Simulation summary

Task: estimate the RPBE//r2SCAN+rVV10 result for the etch step Br2(g) → Br (held as an anion, near the surface but with no covalent bond to it) + Br (on its neighbour Si and the site's own Si), with the surface's Si-Si (the named bond) parted (the first reaction of Br2 near the Si-Si back bond of (*Si)2SiBr2; once the site has reacted with 1 Br2) on Si(100)-(2×1), with one Br on each dimer atom (1.18 nm² cell) (remark: not checked against measurements; includes the strain of a crowded layer; one ligand starts as a bridge to another atom).
Answer: initial-state adsorption energy E_ads (negative values indicate binding) 0.06 eV and E(product) − E(separated reactants) 1.99 eV

Q: What does rev-vdW-DF2//r2SCAN+rVV10 give for the reaction Hf-O-H* + Sn(NMe2)4 → Hf-O-Sn(NMe2)3* + HNMe2 (next cycle's ligand exchange; following O-H* + HfCl4 → O-HfCl3* + HCl and then O-HfCl3* + H2O → O-HfCl2(OH)* + HCl and then O-HfCl2(OH)* + H2O → O-HfCl(OH)2* + HCl and then O-HfCl(OH)2* + H2O → O-Hf(OH)3* + HCl; the grafted Hf is bonded to one O and one OH of the surface) on hydroxylated (101) surface of α-cristobalite SiO2, 4.9 OH nm⁻², all single silanols (A = 1.63 nm² per surface cell) (remark: not checked against measurements)?
A: The binding energy before reaction (negative if bound) is -1.42 eV, the reaction energy from separated reactants to separated products is -0.96 eV, the best-site reaction energy including product desorption, from separated reactants to separated products (best of the sites found) is -1.27 eV, the reaction energy ΔE, separated reactants → adsorbed products (before desorption) is -2.03 eV and the energy of desorption of the gaseous product is 1.08 eV.

Q: What does RPBE//r2SCAN+rVV10 give for the reaction GeCl2(g) + H* → GeHCl2* (insertion in a surface bond) at a surface Ge atom next to Si on 2×1-reconstructed silicon (001) surface passivated with hydrogen (in-plane supercell area of 2.36 nm²) (remark: not checked against measurements)?
A: The initial-state adsorption energy ΔE_ads (negative if energetically favourable) is 0.26 eV and the energy of reaction from isolated reactants to product is -0.33 eV.

Q: What does r2SCAN+rVV10 give for the reaction SiHCl3(g) → SiHCl2* + Cl* (dissociative adsorption; SiHCl2 goes to the C atom and Cl to the Si atom) at an atom of a step's edge and a top atom bonded to it (bare Si and bare C) on 4H-SiC(000-1) with bilayer-height steps and H termination away from the reaction site (A = 2.62 nm² per surface cell) (remark: not checked against measurements)?
A: The binding energy before reaction (negative if bound) is -0.48 eV and the energy of the product relative to the separated reactants is -3.38 eV.